Computed values

We ran BEEF-vdW on a lead-on-aluminum substitution (PbAl) in NiAl2O4 in I4_1/amd (substituted fraction x = 1/8) and found that its density of states within about 0.4 eV of the Fermi level is 0.288 states/eV per atom, its spin polarisation near the Fermi level is -88.76 %, its net spin moment of the cell is 7.034 μB and its largest spin moment on one atom is 1.508 μB. When the (110) surface of RuIr2Co in P4/mmm (3.8 Å film) is calculated with HSE06, the density of states within about 0.2 eV of the Fermi level is 0.658 states/eV per atom, the spin polarisation near the Fermi level is -2.45 % and the largest spin moment on one atom is 2.225 μB.